| Crystal | Symmetry | Case | Functional | Result |
|---|---|---|---|---|
| Ag2Si | P4/nmm | - | LDA | formation energy from the elements 0.22 eV atom⁻¹ |
| Al2Rh3Y | No. 191 | - | optB88-vdW | mean density of states in a window of roughly ±0.2 eV centred on EF 0.554 states/eV per atom |
| NaCl-type indium arsenide | - | uniaxial [110] strain of -4.5%, laterally clamped | optB88-vdW | lowest zone-center optical phonon frequency (negative if imaginary) 95.75 1/cm |
| SnGaZn2Au4La2 | No. 21 | - | MACE-MPA-0 (machine-learned potential) | shear modulus (VRH average) 14.41 GPa; aggregate Young's modulus Y (VRH) 40.74 GPa; largest normal-mode wavenumber at the simulation cell's Brillouin-zone center 169.5 1/cm; mixing energy relative to LaAu2ZnGa and LaAu2ZnSn in the I-4m2 structure -2.274 meV atom⁻¹; Voigt-Reuss-Hill Poisson ratio ν_VRH 0.414; polycrystalline longitudinal sound velocity 3.077 km/s |